| Formula | System | Method | Remark | net GPC (W, 100 °C) [atoms/nm²] | net GPC (W, 300 °C) [atoms/nm²] | net GPC (W, 400 °C) [atoms/nm²] |
|---|---|---|---|---|---|---|
| W thermal ALD on W(110) with WBr5 as the precursor and Al(CH3)3 as the co-reactant | doses: 10 Pa for 2 s then 100 Pa for 10 s, with 5 s purges | a mean-field microkinetic model on optB88-vdW//rev-vdW-DF2 (worse than guessing on published processes) | this model missed its lab check; saturation is unsure, as dense layers rebuild the surface; no growth of W, with solid C favoured; that may be false, as this functional puts deposition too far uphill | 0.00 | 0.00 | 0.00 |